DFT results

RPBE gives the vacancy-mediated Ni self-diffusion jump in NiSi in Pnma (jump vector (-0.02, -0.5, -0.38) in fractional coordinates, jump length 2.69 Å) (remark: not checked against measurements) an activation barrier for the jump of 1.86 eV. DFT-r2SCAN predicts that the exchange of a solute Pt atom with a neighboring Cu vacancy in Cu in Fm-3m (jump vector (0, 0.5, 0.5) in fractional coordinates, jump length 2.53 Å) (remark: not checked against measurements) has an activation barrier for the jump of 1.14 eV. DFT-PBEsol predicts that the jump of one solute Ni atom into a neighboring Ru vacancy in Ru in P63/mmc (2.7 Å jump with fractional vector 1, 1, 0) (remark: not checked against measurements) has an activation barrier for the jump of 1.59 eV. RPBE predicts that the vacancy-mediated Al self-diffusion jump in Ru2Al3 in I4/mmm (2.7 Å hop from the Al 4e site to a symmetry-equivalent site, Δr = (-0.5, -0.5, -0.11) in fractional coordinates) (remark: not checked against measurements) has an activation barrier for the jump of 0.78 eV. DFT-PBEsol gives the vacancy-mediated Ti self-diffusion jump in Al2Ti in Cmmm (initial and final sites 2.99 Å apart, fractional Δr = (0.5, 0.19, 0), lattice parameter a smaller than b) (remark: not checked against measurements; not relaxed in its magnetic state) an activation barrier for the jump of 2.40 eV. DFT-PBEsol predicts that the exchange of a solute Cu atom with a neighboring Ir vacancy in Ir in Fm-3m (jump vector (0, 0.5, 0.5) in fractional coordinates, jump length 2.72 Å) (remark: not checked against measurements) has an activation barrier for the jump of 0.89 eV. DFT-r2SCAN gives the jump of one host Si atom into a neighboring Si vacancy in IrSi in Pnma (3.61 Å jump with fractional vector 0.14, -0.5, -0.5) (remark: not checked against measurements; the crystal distorts easily, so it may depend on the cell; may depend on the cell's size) an activation barrier for the jump of 1.59 eV. RPBE predicts that the vacancy-mediated Si self-diffusion jump in TiSi2 in Fddd (2.79 Å hop along (0.5, -0.18, 0) in crystal coordinates, cell axes labeled in order of increasing length) (remark: not checked against measurements) has an activation barrier for the jump of 0.43 eV. RPBE gives the vacancy-mediated Si self-diffusion jump in Hf2Si in I4/mcm (jump vector (0, 0, -0.5) in fractional coordinates, jump length 2.59 Å) (remark: not checked against measurements) an activation barrier for the jump of 1.54 eV. DFT-PBEsol predicts that the vacancy-mediated Al self-diffusion jump in Ni2Al3 in P-3m1 (2.88 Å hop of Al from Wyckoff position 1a to Wyckoff position 2d, jump vector (0.33, 0.67, -0.35) in fractional coordinates) (remark: not checked against measurements) has an activation barrier for the jump of 0.89 eV and a backward hop barrier of 0.90 eV. RPBE predicts that the jump of one solute Zn atom into a neighboring Rh vacancy in Rh in Fm-3m (2.69 Å jump with fractional vector 0, 0.5, 0.5) (remark: not checked against measurements) has an activation barrier for the jump of 0.60 eV. DFT-PBEsol gives the exchange of a solute Al atom with a neighboring Mo vacancy in Mo in Im-3m (jump vector (0.5, 0.5, 0.5) in fractional coordinates, jump length 2.73 Å) (remark: not checked against measurements) an activation barrier for the jump of 0.66 eV.